DFT results

When an O vacancy near the interface of SiO$_{2}$ on the polar faces of 4H-SiC (3.5 Å into the amorphous SiO2 from interface 1, the Si face, (0001), of 4H-SiC against SiO2, total charge +1, reaction: Si-H-Si → Si-Si + H on a nearby anion) is calculated with r2SCAN meta-GGA (remark: one path at one site in one model; the products have a lower arrangement; not checked against measurements), the E$_{a}$,rev is 1.51 eV and the reaction energy is 1.02 eV.

When a near-interface Ge dangling bond with two Si and one Ge back-bonds at SiO$_{2}$ on strain-relaxed Si$_{0.5}$Ge$_{0.5}$(001) (0.9 Å into the Si0.5Ge0.5 from interface 1, total charge 0, reaction: Ge• + NH3 → Ge-NH2 + H) is calculated with HSE06 hybrid DFT (remark: one path at one site in one model; the bonds that change differ from those named; the released atom ends up bonded, not free; not checked against measurements), the E$_{a}$,rev is 0.10 eV.

We ran r2SCAN+rVV10 on the ligand transfer F* + Ga(NMe2)3 → NMe2* + GaF(NMe2)2, which hands NMe2 to a top In atom (originally bonded to 3 O and 3 F) on fluorinated bixbyite In$_{2}$O$_{3}$(111) with 3.4 F/nm² (1.78 nm² cell) (remark: this method missed its lab check on barriers; a higher saddle may lie on the way; its electronic state is in doubt) and found that its reverse activation energy from the adsorbed products is 0.40 eV.

When the etch step (*N)2Si(OH)2 + HF(g) → (*N)SiF(OH)2 + *NH (HF breaking the Si-N back bond; once the site has reacted with 1 H2O; the site also has a dative bond to *NH2) on β-Si3N4(0001) with 6.0 NH2 and 6.0 NH per nm² (1.50 nm² cell) is calculated with RPBE//r2SCAN+rVV10 (remark: r2SCAN+rVV10 missed its lab check on barriers; a higher saddle may lie on the way; a lower path may exist; includes the relief of any strain from the step before; other bonds change too), the E$_{a}$,rev is 2.95 eV.

When an In dangling bond (backed by two As and two O) near the interface of Al2O3 on In-terminated InAs(001) (1.0 Å into the InAs from interface 1, the upper cation-terminated (001) face of InAs against Al2O3, total charge 0, reaction: In• + NH3 → In-NH2 + H) is calculated with r2SCAN+rVV10 (remark: one path at one site in one model; an end point may not be fully relaxed; may include a change elsewhere in the stack; the released atom ends up bonded, not free; not checked against measurements), the E$_{a}$,rev is 0.97 eV.

When the etch step (*O)Si(OH)3 + H2O(g) + H2O(g) → *OH + H2O(g) + Si(OH)4(g) (H2O breaking the last Si-O back bond, with a second H2O as the proton's relay; once the site has reacted with 2 H2O) on NH$_{2}$/OH/NH-terminated a-Si$_{2}$N$_{2}$O (1.7, 3.4 and 3.4 groups/nm², respectively) (at the Si that starts bonded to O at 1.62, O at 1.63, O at 1.63 and O at 1.68 Å, whose 1.68 Å bond breaks, 1.18 nm² cell) is calculated with rev-vdW-DF2//r2SCAN+rVV10 (remark: r2SCAN+rVV10 missed its lab check on barriers; a higher saddle may lie on the way; its edge-sharing tetrahedra may be unusually reactive; one patch of a glass that a learned potential made; one site of one small amorphous model; the saddle covers only a later part of the step; the saddle covers only part of the step; the surface is metastable, as it has a lower form), the reverse activation energy relative to the adsorbed products is 2.13 eV.

When the reaction O-H* + Ga(NMe2)3 → O-Ga(NMe2)2* + HNMe2 (first ligand exchange) on hydroxylated β-Ga2O3(010), with 5.8 terminal OH and 5.8 bridging OH per nm² (1.37 nm² cell) is calculated with rev-vdW-DF2//r2SCAN+rVV10 (remark: r2SCAN+rVV10 missed its lab check on barriers; a higher saddle may lie on the way; other bonds change too; the saddle covers only a later part of the step; the saddle covers only part of the step), the reverse activation energy from the adsorbed products is 0.14 eV.

We ran rev-vdW-DF2//r2SCAN+rVV10 on the reaction O-H* + AlMe3 → O-AlMe2* + CH4 (first ligand exchange) on hydroxylated hexagonal La2O3(0001), with 10.0 OH per nm² (1.20 nm² cell) (remark: r2SCAN+rVV10 missed its lab check on barriers; other bonds change too) and found that its reverse activation energy from the adsorbed products is 1.91 eV.

We ran rev-vdW-DF2//r2SCAN+rVV10 on the reaction GeCl3* + H* → GeCl2* + HCl(g) (elimination from an adsorbed fragment; the group's Cl leaves with the other site's H) at the two atoms of one dimer (Si-GeCl3 and Si-H) on otherwise H-covered Si(001)-2×1 (2.36 nm² cell) (remark: not checked against measurements; the path's product lies well above the lowest; the saddle may be that of another motion) and found that its reverse activation energy relative to the adsorbed products is 0.02 eV.

When an N vacancy near the interface of Al2O3 on GaN(0001) (6.1 Å into the GaN from interface 2, the N face, (000-1), of GaN against Al2O3, total charge +2, reaction: H in the N vacancy → the vacancy + H on a nearby anion) is calculated with HSE06 hybrid DFT (remark: one path at one site in one model; the products have a lower arrangement; not checked against measurements), the E$_{a}$,rev is 0.99 eV and the reaction energy is 1.37 eV.

When oxygen vacancy (V_O) in the vicinity of the GeO$_{2}$/Ge(001) interface (1.9 Å into the amorphous GeO2 from interface 1, total charge 0, reaction: Ge-Ge + HF → Ge-F + H-Ge) is calculated with r2SCAN meta-GGA (remark: one path at one site in one model; an end point may not be fully relaxed; the products have a lower arrangement; not checked against measurements), the E$_{a}$,rev is 1.32 eV and the reaction energy is 0.46 eV.

We ran r2SCAN+rVV10 on the etch step CF3I(g) → CF3 (on 1 Ga) + I (on 1 Ga), where the CF3 is held only through its F, with no bond from its C to the surface (CF3I breaking its C-I bond) on unpassivated GaN(10$\bar{1}$0) surface (0.99 nm² cell) (remark: not checked against measurements; a far lower form of the product probably exists) and found that its E$_{a}$,rev is 0.10 eV.

We ran RPBE on a-La$_{2}$O$_{3}$/a-HfO$_{2}$ interface with a nearby oxygen vacancy (0.5 Å into the amorphous HfO2 from interface 1, total charge 0, reaction: the O vacancy + H2 → 2 H on its cations) (remark: one path at one site in one model; may include a change elsewhere in the stack; a lower spin state wasn't relaxed; not checked against measurements) and found that its E$_{a}$,rev is 3.20 eV.

We ran ωB97M-V//r2SCAN+rVV10 on the etch step *PH2 + *PH → *P + PH3(g) (PH3 forming from PH2 and a neighbouring PH; once the site has reacted with 3 HBr) on bare (110) facet of InP (1.47 nm² cell) (remark: not checked against measurements; a higher saddle may lie on the way; the initial surface may have a lower form; the reference surface relaxed to a lower form; the saddle covers only a later part of the step; the saddle covers only part of the step) and found that its reverse activation energy from the adsorbed products is 0.52 eV.

We ran HSE06-D3(BJ)//r2SCAN+rVV10 on the ligand transfer Cl* + H(Me2amd) → Me2amd* + HCl (Me2amd = N,N'-dimethylacetamidinate), which hands Me2amd to a top Hf atom (originally bonded to 4 O and 3 Cl) on HfO$_{2}$($\bar{1}$11) (monoclinic, chlorinated surface, 9.2 Cl/nm²) (1.31 nm² cell) (remark: r2SCAN+rVV10 missed its lab check on barriers; a far lower form of the product probably exists; a lower path may exist; a surface atom is also pulled from its site; includes the strain of a crowded layer; the saddle may be that of another motion) and found that its reverse activation energy from the adsorbed products is 0.25 eV.

When the reaction O-MoCl4* + H2O2 → O-MoCl3(OOH)* + HCl (co-reactant's ligand exchange; following O-H* + MoCl5 → O-MoCl4* + HCl; the grafted Mo is bonded to one O of the surface) on hydroxylated α-cristobalite SiO$_{2}$(101) with 4.9 single silanols per nm² (1.63 nm² cell) is calculated with HSE06-D3(BJ)//r2SCAN+rVV10 (remark: r2SCAN+rVV10 missed its lab check on barriers; a lower path may exist; other bonds change too; the saddle may be that of another motion), the reverse activation energy from the adsorbed products is 0.28 eV and the overall energy barrier including desorption (largest rise from any state to a later one) is 1.11 eV.

We ran RPBE//r2SCAN+rVV10 on the reaction WF6 → WF5* + F* (dissociative adsorption) on uncovered AlN(10$\bar{1}$0) surface (0.93 nm² cell) (remark: r2SCAN+rVV10 missed its lab check on barriers; a lower path may exist; other bonds change too) and found that its E$_{a}$,rev is 2.78 eV.

When a Si dangling bond (backed by one Ge, one O and one Si) near the interface of HfO2/SiO2 on Si0.5Ge0.5(001) strained to Si (0.4 Å into the Si0.5Ge0.5 from interface 4, the lower (001) face of Si0.5Ge0.5 against SiO2, total charge 0, reaction: among the atoms of Si• + HF, a step that breaks Hf-F and forms Si-F) is calculated with HISS (remark: one path at one site in one model; a more direct path may be much lower; the products have a lower arrangement; not checked against measurements), the E$_{a}$,rev is 1.00 eV.

When a Ga dangling bond with two Sb and one O back-bond near the Al$_{2}$O$_{3}$/Ga-terminated GaSb(001) interface (0.2 Å into the GaSb from interface 1, the upper cation-terminated (001) face of GaSb against Al2O3, total charge 0, reaction: Ga• + HF → Ga-F + H) is calculated with r2SCAN meta-GGA (remark: one path at one site in one model; the released atom ends up bonded, not free; an end point may not be fully relaxed; a higher saddle may be missing; more than one step, with one saddle converged; the path dips below its end; the products have a lower arrangement; not checked against measurements), the E$_{a}$,rev is 0.98 eV.

When a Si dangling bond with three Si back-bonds in the near-interface region of Si(001) covered by HfSiO$_{4}$ (0.5 Å into the Si from interface 2, the lower (001) face of Si against HfSiO4, total charge 0, reaction: Si• + H2O → Si-OH + H) is calculated with RPBE (remark: one path at one site in one model; the released atom ends up bonded, not free; an end point may not be fully relaxed; more than one step, with one saddle converged; the path dips below its end; not checked against measurements), the E$_{a}$,rev is 1.04 eV.

When the oxygen vacancy (V_O) close to the interface of indium-terminated InP(001) with Al$_{2}$O$_{3}$ (0.1 Å into the amorphous Al2O3 from interface 1, the upper cation-terminated (001) face of InP against Al2O3, total charge +2, reaction: H in the O vacancy + H on a nearby anion → the vacancy + H2) is calculated with HSE06 hybrid DFT (remark: one path at one site in one model; not checked against measurements), the E$_{a}$,rev is 0.82 eV.

We ran r2SCAN+rVV10 on dangling bond on a germanium atom with two Ge and one O nearest neighbors, in the vicinity of the HfO$_{2}$/Ge(001) interface (0.4 Å into the Ge from interface 2, the lower (001) face of Ge against HfO2, total charge 0, reaction: among the atoms of Ge-H + HF, a step that breaks Ge-H, O-Hf, Hf-O, O-H and Hf-F and forms Ge-F, Hf-O and H-H) (remark: one path at one site in one model; a more direct path may be much lower; an end point may not be fully relaxed; may include a change elsewhere in the stack; the climb out of an intermediate well exceeds this barrier; more than one step, with one saddle converged; not checked against measurements) and found that its E$_{a}$,rev is 0.20 eV.

When an O vacancy in the interfacial region of orthorhombic Hf$_{0.5}$Zr$_{0.5}$O$_{2}$(100) on amorphous SiO$_{2}$ (1.8 Å into the amorphous SiO2 from interface 1, total charge 0, reaction: Si-Si + HF → Si-F + H-Si) is calculated with r2SCAN meta-GGA (remark: one path at one site in one model; an end point may not be fully relaxed; may include a change elsewhere in the stack; the path dips below its end; the products have a lower arrangement; not checked against measurements), the E$_{a}$,rev is 1.71 eV and the reaction energy is -0.08 eV.

When the reaction O-H* + SiH3(NiPr2) → O-SiH3* + HNiPr2 (first ligand exchange) on hydroxylated wurtzite ZnO(10-10), with 3.0 terminal OH, 3.0 bridging OH and 3.0 H2O per nm² (1.34 nm² cell) is calculated with r2SCAN+rVV10 (remark: this method missed its lab check on barriers; a higher saddle may lie on the way; a lower path may exist; the saddle covers only a later part of the step; the saddle covers only part of the step; the saddle may be that of another motion), the reverse activation energy from an intermediate is 0.52 eV.